Computed values

compound, case, theory, remark, stable charge with the Fermi level at the VBM of amorphous ZrO2 [e], stable charge with the Fermi level at the CBM of amorphous ZrO2 [e]
O-deficient site (V_O) with added H close to the a-ZrO2/a-Al2O3 interface, 5.4 Å into the amorphous ZrO2 from interface 1, HISS, one site in one model; shallow levels aren't counted; the passivant doesn't stay bonded at the defect; includes a wider rearrangement of the stack; its depth differs with its charge, 3, -1